Computed values

crystal & space group & case & theory & volume per atom [Å^3/atom] \\
\hline
monoclinic MgSn$_{5}$O$_{6}$ & Cm & +0.8% uniaxial strain parallel to [010] & CHGNet 0.3.0 (machine-learned potential) & 19.9 \\
SnSiO4 & Cmmm & -0.75% biaxial strain in the (001) plane & PBEsol+D3(BJ) & 9.9 \\
rhombohedral MoSeTe & R3m & +2% (0001) biaxial strain & DFT (LDA) & 22.2 \\
AlTiBi$_2$O$_6$ & Amm2 & -2% uniaxial strain along [010] & DFT-PBEsol & 11.7 \\